Experiment gives HfO2 (monoclinic, P21/c) a band gap of 6.0 eV (approximate). According to HSE, HfO2 (Pbcn) has a computed electronic band gap of 6.40 eV.

At the HISS level, the V(P) (q = 0) defect in oxide argyrodite Li6PO5Br (52-atom host supercell) shows a computed widest DOS gap near the Fermi level EF of 3.492 eV, a computed energy gap between occupied and unoccupied states of 0.000 eV, a total magnetic moment per cell of 5 μ_B and a maximum site-projected spin moment of 1.186 μ_B.

According to GGA-PBEsol, the V(Zr) (q = 0) defect (next to 2 Bi, 3 Ga and 10 Zr) in Zr10Ga3Bi3 (P-62m) (32-atom host supercell) has an electronic DOS in a window of about ±0.4 eV centered on the Fermi energy of 0.676 states/eV per atom.

According to r²SCAN, Y3ZnAl2 (P4/mmm) has a length of lattice vector a of 3.562 Å and a c of 10.93 Å.